compound	case	theory	remark	result
bare TiN(100)	reaction CoCp2 → C10H9Co* + H* (by C-H scission, with the H going to the surface's N; CoCp2 = bis(cyclopentadienyl)cobalt), 1.16 nm² cell	RPBE//r2SCAN+rVV10	not checked against measurements	reaction energy (from the separated reactants to the adsorbed products) 1.37 eV
a-HfO₂ (6.7 OH/nm²)	tetraisopropoxohafnium adsorbed on a full inhibitor layer of bis(dimethylamino)dimethylsilane (bound by SiMe2(NMe2)2 + H* → SiC4H12N* + C2H7N; 1.7 per nm²), 1.19 nm² periodic slab, gas held at 10 Pa	transition-state theory on r2SCAN+rVV10	not checked against measurements; crowded by its periodic images; one patch of a glass that a learned potential made; with estimated vibrations	log10 of the equilibrium fractional coverage by the intact molecule, ignoring reactions (250 °C) -7.2
(110)-oriented W with a (2×1) superstructure of O in threefold hollows (one O per two surface W atoms)	reaction MoO2Cl2 → MoO2Cl* + Cl*, 1.13 nm² periodic slab, gas held at 10 Pa	transition-state theory on r2SCAN+rVV10	this method missed its lab check on sticking probabilities; a bond of the adsorbed molecule is much longer than in the gas; a lower path may exist; a structure isn't fully relaxed; other bonds change too	Arrhenius activation energy of the reaction from the adsorbed state (250 °C) 0.24 eV; log10 of the prefactor of the reaction from the adsorbed state in s⁻¹ (250 °C) 13.4; log10 of the rate constant of the reaction from the adsorbed state in s⁻¹ (250 °C) 11.1; log10 of the forward rate per site in s⁻¹, ignoring the reverse reaction (250 °C) 4.2
amorphous SiO2 with 4.1 OH per nm²	bis(ethylcyclopentadienyl)ruthenium adsorbed on a full inhibitor layer of phenol (bound by phenol + OH* → C6H5O* + H2O; 4.1 per nm²), less one molecule per cell,, 1.45 nm² cell	transition-state theory on HSE06-D3(BJ)//r2SCAN+rVV10	not checked against measurements; one patch of a glass that a learned potential made; the slab has a lower form; with estimated vibrations	Arrhenius activation energy of molecular desorption (250 °C) 0.82 eV; log10 of the rate constant of molecular desorption in s⁻¹ (150 °C) 8.4; log10 of the rate constant of molecular desorption in s⁻¹ (250 °C) 10.3; log10 of the rate constant of molecular desorption in s⁻¹ (350 °C) 11.6
clean Cu(111) surface	reaction CoCp(CO)2 → Co(CO)2* + C5H5* (CoCp(CO)2 = dicarbonyl(cyclopentadienyl)cobalt) at a full inhibitor layer of butanethiol (bound by BuSH → C4H9S* + ½ H2; 6.1 per nm²), 1.48 nm² of surface per supercell	rev-vdW-DF2//r2SCAN+rVV10	not checked against measurements; a structure isn't fully relaxed; from a constrained structure, not a true saddle; the inhibitors move aside, over an unknown barrier	transition-state energy (relative to the separated reactants) 6.22 eV; activation barrier (from the adsorbed state) 6.57 eV; shift of the transition-state energy by the inhibitor (inhibited less uninhibited surface, each at its best site) 6.51 eV
bare Ru(10-10)	reaction Hf(NMe2)4 → C8H23HfN4* + H* (by C-H scission; Hf(NMe2)4 = tetrakis(dimethylamido)hafnium) at a full inhibitor layer of (dimethylamino)trimethylsilane (bound by SiMe3(NMe2) → SiC5H14N* + ½ H2; 2.2 per nm²), less one molecule per cell,, 0.92 nm² cell	r2SCAN+rVV10	r2SCAN+rVV10's magnetism here may be an artefact	reacting C-H distance at the transition state 1.55 Å; reacting H-Ru distance at the transition state 1.73 Å; reacting C-Ru distance at the transition state 2.30 Å